DFT results

Calculations on a (100)-cut slab of GaInAu$_3$Sb (film thickness ~8 Å, plane indexed on the ordered lattice, Al replacing the outermost In atoms) with SG4 yield a work function φ of 4.22 eV.
With r2SCAN meta-GGA, we obtain for a (11$\bar{2}$0) slab of Sc$_2$LaNO$_2$ [No. 164] (6.4 Å slab) a work function φ of 2.61 eV.
Calculations on a (0 1 0) slab of Pt$_6$Rh$_2$Ru [No. 12] (7.7 Å slab) with DFT (PBEsol) yield a work function φ of 5.55 eV.
Calculations on a (11$\bar{2}$0) slab of RhRu$_5$ [No. 187] (4.0 Å slab) with DFT (PBEsol) yield a work function φ of 4.57 eV.
With N12, we obtain for a (0 0 1) slab of PdIrHf$_2$ [No. 63] (8.6 Å slab) a work function φ of 3.80 eV.
Calculations on a (1 0 0) slab of marcasite ferrous disulfide [No. 58] (11.0 Å slab) with DFT-LDA yield a work function φ of 4.97 eV.
With r2SCAN meta-GGA, we obtain for a (1 0 0) slab of AlPt$_2$CaGe [No. 129] (8.2 Å slab) a work function φ of 3.92 eV.
Calculations on the (100) surface of Pt2Cu5Ge [Pbam] (5.2 Å film) with HSE06 hybrid DFT yield a work function φ of 4.55 eV.